compound, symmetry, system, functional, remark, result
polar orthorhombic (Pca21) ZrO2 with La on 6.25% of the cation sites and compensating vacancies on 1.56% of the O sites, -, "(111) film at +1% biaxial strain, one quasi-random Zr30La2O63 cell, uniform polarization reversal with oxygen crossing the cation planes, through Pbcm", r2SCAN, not checked against measurements, "barrier height for polarization switching 139.6 meV per formula unit; ΔE between final and initial polarization states, E_final − E_initial, with dopants kept on their original sites 2.7 meV per formula unit; ½ΔP on switching, c-axis component 68.6 μC/cm2"
amorphous Ga-Zn oxide (Ga:Zn = 2:1), -, "96 O atoms, defect-free, quenched sample 3", r2SCAN, not checked against measurements; a learned potential made the glass, "mean O 1s core-level binding-energy shift in the initial-state approximation for the 44 sites coordinated by 2 Ga and 1 Zn, referenced to the mean of all O sites -0.06 eV; mean O 1s core-level binding-energy shift in the initial-state approximation for the 10 sites coordinated by 2 Ga and 2 Zn, referenced to the mean of all O sites 0.01 eV; site-averaged O 1s binding energy shift ΔEB neglecting final-state effects for the 21 atoms with a first coordination shell of 3 Ga, relative to the overall O average 0.34 eV; mean O 1s core-level binding-energy shift in the initial-state approximation for the 5 sites coordinated by 3 Ga and 1 Zn, referenced to the mean of all O sites 0.22 eV; mean O 1s core-level binding-energy shift in the initial-state approximation for the 7 sites coordinated by 1 Ga and 2 Zn, referenced to the mean of all O sites -0.56 eV; mean O 1s core-level binding-energy shift in the initial-state approximation for the 6 sites coordinated by 1 Ga and 3 Zn, referenced to the mean of all O sites 0.10 eV"
O vacancy near the interface of SiO2 on the polar faces of Al0.25Ga0.75N, -, "depth 4.1 Å in a-SiO2 from interface 2 with the N face (000-1) of Al0.25Ga0.75N, site with 2 Si neighbours", HISS, one site in one model; the same calculation in HSE06 missed its lab check, +2/0 trap level above the Al0.25Ga0.75N valence band edge 1.58 eV
"F2 adsorbed on the hydroxylated (10-10) surface of wurtzite ZnO carrying 3.0 terminal OH, 3.0 bridging OH and 3.0 H2O per nm²", -, "molecular adsorption, coverage 0.75 nm⁻²", rev-vdW-DF2//r²SCAN+rVV10, "not checked against measurements; at best metastable, as a reacted form is lower in r2SCAN+rVV10", adsorption energy (negative if bound) -0.32 eV
Al2O3 on As-terminated In0.5Ga0.5As(001), -, "regular As-As bond with added 2 H (charge +2; 1.1 Å into the In0.5Ga0.5As from the interface; nearest its centre are H at 1.2 Å, As at 1.9 Å and H at 1.9 Å) in a stack", PBEsol on HSE06 geometries, atoms' shifts narrowly missed their lab check; one small model of the interface; the alloy is an ordered stand-in; atoms move off their sites, "defect-induced In 3d core-level binding-energy shift without final-state effects, for an individual atom 4.3 Å from the defect centre 0.37 eV; defect-induced As 3d core-level binding-energy shift without final-state effects, for an individual atom 4.3 Å from the defect centre 1.29 eV; defect-induced O 1s core-level binding-energy shift without final-state effects, for an individual atom 4.4 Å from the defect centre 0.52 eV; defect-induced O 1s core-level binding-energy shift without final-state effects, for an individual atom 4.5 Å from the defect centre 0.32 eV; defect-induced As 3d core-level binding-energy shift without final-state effects, for an individual atom 4.8 Å from the defect centre 0.36 eV; defect-induced O 1s core-level binding-energy shift without final-state effects, for an individual atom 5.0 Å from the defect centre 0.36 eV"
hydroxylated monoclinic ZrO2(-111) (bridging OH density 4.5 nm⁻²), -, "band of the bend of OH bonded to Hf and Zr (mixed with the Hf-O stretch of OH bonded to Hf and Zr; the lower in wavenumber of 2 such; one mode per cell) at the reacting site after the step O-H* + HfCl4 → O-HfCl3* + HCl, in-plane cell area of 1.3 nm²", r²SCAN+rVV10, such values missed their lab check in r2SCAN+rVV10; the product may have lower forms, harmonic frequency 486 cm-1
germanium nitride (Ge3N4), #176, "β-Si3N4 prototype, sheared along [0001] on (01-10), all other stresses zero", r2SCAN, -, relative change in shear-plane spacing at 1.4% shear strain 0.0 %; relative change in shear-plane spacing at 3.5% shear strain 0.0 %; relative change in shear-plane spacing at 7% shear strain 0.0 %; relative change in shear-plane spacing at 10.5% shear strain -0.1 %; relative change in shear-plane spacing at 14% shear strain -0.2 %; relative change in shear-plane spacing at 17.5% shear strain -0.5 %
amorphous-phase GeS2, -, "one HF molecule, at one cell's bottleneck, in a ring of 8 Ge and 8 S atoms, centred 2.41 Å from the nearest atom of the undisturbed glass, closest contact H to S 1.97 Å", r²SCAN+rVV10, a learned potential made the glass, "hopping distance for the barrier crossing 3.2 Å; greatest start-to-end displacement of an atom of the glass matrix in the activated hop 0.4 Å; migration energy Em for that individual jump from its shallower side, computed with coarser settings 0.08 eV; activation energy for that single hop out of the deeper well (coarser computational settings) 0.24 eV"
amorphous In-Ga-Zn oxide (In:Ga:Zn = 3:2:1), -, "Zn atom (bonded to 5 O; 2.54 Å from the defect) at interstitial H (charge +1; as a hydroxyl; nearest metals Ga at 2.4 Å, Zn at 2.5 Å, Ga at 2.8 Å, Zn at 2.9 Å and Ga at 3.1 Å)", LAK on r²SCAN geometries, such values missed their lab check; a learned potential made the glass, ⁶⁷Zn quadrupole coupling C_Q (eQV_zz/h) -12.2 MHz
zircon-type hafnium silicate, -, "substitutional vanadium impurity at the Hf site, charge +1, atom: Si with 4 O at 1.62 to 1.66 Å, 3.5 Å from the defect", r2SCAN, -, ground-state q_Bader(Si) 3.18 e; Δq_Bader(Si) relative to the pristine bulk -0.01 e
bare Cu2O(111), -, "N atom (bonded to 2 C and Si) of intact adsorbed SiMe2(NMe2)2, coverage 0.81 per nm²", r²SCAN on r²SCAN+rVV10 geometries, "another termination may be more stable; the surface is metastable, as it has a lower form", "ground-state partial charge on N from Bader analysis -1.55 e; Bader charge on core-ionised N, counting the hole's positive charge -1.33 e; adsorbate's uptake of Bader electrons in response to core ionisation (overstates the charge transfer) 0.13"
the reaction Ni(EtCp)2(g) + 14 HCOOH(g) → Ni(s) + 28 CO(g) + 23 H2(g), -, -, optB88-vdW//rev-vdW-DF2, "this method missed its lab check, putting depositions too far uphill", E_elec(products) − E_elec(reactants) 31.95 eV; reaction Gibbs energy at 200 °C with all gaseous species at partial pressures of 1 bar 2.25 eV; reaction Gibbs energy at 300 °C with all gaseous species at partial pressures of 1 bar -2.69 eV; reaction Gibbs energy at 400 °C with all gaseous species at partial pressures of 1 bar -7.66 eV
tantalum diboride (TaB2), #191, substitutional vanadium impurity at the Ta site, PBEsol on r²SCAN geometries, -, μ(V) 0 μB
bilayer of H-WSTe (S-W-Te from the bottom) in AbA CbC stacking, -, "sites labeled bottom to top, uppercase for anions and lowercase for cations", r²SCAN+rVV10, "not checked against measurements; rough, as the gap is nearly or fully closed", relative energy with respect to AbA BaB stacking 25.71 meV per unit cell; ΔV (top vacuum − bottom vacuum) 2688.6 mV; electron transfer from the bottom layer to the top layer 6.90 ×10¹² cm⁻²
α-cristobalite SiO2(101) with 4.9 Q3 silanols (single Si-OH) per nm², -, "reaction O-H* + Co(MeCp)2 → O-Co(MeCp)* + MeCpH (first ligand exchange), A = 1.63 nm² per surface cell", HSE06-D3(BJ)//r²SCAN+rVV10, not checked against measurements; its electronic state is in doubt, "reaction energy after desorption of the gaseous product, relative to the separated reactants 0.31 eV; reaction energy at the most stable site found, from separated reactants to separated products -0.01 eV; energy cost of desorbing the gaseous product from the surface -0.14 eV"
gallium antimonide (GaSb), #216, "uniaxial tension along [111] superimposed on a constant hydrostatic pressure of 8 GPa, other stress components relaxed, stress and strain relative to the hydrostatic state", r2SCAN, -, Cauchy stress at 1% tensile strain 1.25 GPa; Cauchy stress at 2.5% tensile strain 3.11 GPa; Cauchy stress at 5% tensile strain 6.21 GPa; Cauchy stress at 7.5% tensile strain 9.14 GPa; Cauchy stress at 10% tensile strain 11.8 GPa; Cauchy stress at 12.5% tensile strain 14.1 GPa